Computed values

Within HSE, BaO$_{8}$Sr$_{2}$V$_{2}$ in R3m is found to have a density of 4.662 g/cm^3, a mean NN distance of 1.887 angstrom, a unit cell dimension a of 5.711 angstrom, a lattice parameter c of 20.52 angstrom, an average bond length from Ba to its 6 closest atoms of 2.748 angstrom and an average bond length from Sr to its 6 closest atoms of 2.691 angstrom.
Within r²SCAN, Hf3Cu4Ge2 in P-62m is found to have a density of 11.25 g/cm^3, a mean NN distance of 2.513 angstrom, a unit cell dimension a of 6.330 angstrom, a lattice parameter c of 3.978 angstrom and an average bond length from Ge to its 3 closest atoms of 2.462 angstrom.
Pb$_{2}$S$_{3}$Sn$_{2}$Te in P4/mmm was studied in r²SCAN, where its density equals 6.509 g/cm^3, its mean NN distance equals 3.022 angstrom, its unit cell dimension a equals 6.079 angstrom, its lattice parameter c equals 6.044 angstrom, its average bond length from S to its 6 closest atoms equals 3.034 angstrom and its average bond length from Te to its 6 closest atoms equals 3.034 angstrom.
Within r²SCAN, Ag$_{3}$AlGa$_{2}$S$_{6}$ in I$\bar{4}$ is found to have a density of 4.416 g/cm^3, a mean NN distance of 2.342 angstrom, a unit cell dimension a of 5.743 angstrom, a lattice parameter c of 31.12 angstrom and an average bond length from S to its 4 closest atoms of 2.417 angstrom.
Within r²SCAN, Ba$_{2}$MoO$_{6}$W in Fm$\bar{3}$m is found to have a density of 7.972 g/cm^3, a mean NN distance of 2.168 angstrom, a unit cell dimension a of 8.153 angstrom, an average bond length from Mo to its 6 closest atoms of 2.104 angstrom and an average bond length from W to its 6 closest atoms of 1.973 angstrom.
Within r²SCAN, Rh2Pt4In3Sn5 in Pm is found to have a density of 11.00 g/cm^3, a mean NN distance of 2.689 angstrom, a lattice parameter c of 9.905 angstrom, a ∠(a, c) of the conventional cell of 104.1 °, an average bond length from Sn to its 6 closest atoms of 2.796 angstrom and an average bond length from In to its 6 closest atoms of 2.822 angstrom.
Within r²SCAN, Pd3Pt3Pb14 in R3m is found to have a density of 12.44 g/cm^3, a mean NN distance of 2.929 angstrom, a unit cell dimension a of 14.21 angstrom, a lattice parameter c of 8.717 angstrom, an average bond length from Pt to its 9 closest atoms of 2.987 angstrom and an average bond length from Pd to its 9 closest atoms of 2.985 angstrom.
Within GGA-PBEsol, Co$_{3}$Fe$_{12}$Ni in Pm$\bar{3}$m is found to have a density of 8.540 g/cm^3, a mean NN distance of 2.421 angstrom, a unit cell dimension a of 5.605 angstrom, an average bond length from Co to its 8 closest atoms of 2.423 angstrom and an average bond length from Ni to its 8 closest atoms of 2.439 angstrom.